First-principles data

Crystal	Method	Remark	Insulator density [g/cm³]	Insulator's optical permittivity
a-La0.6Si0.4O1.7–GaN interface	r²SCAN	a learned potential made the glass	4.930	3.391